DFT results

rhombohedral copper indium telluride (CuInTe₂) (R3m, No. 160), neutral V(Te) (next to 3 Cu and 1 In), relative to the pure elements, supercell of 28 atoms by DFT (r2SCAN) => formation energy 1.37 eV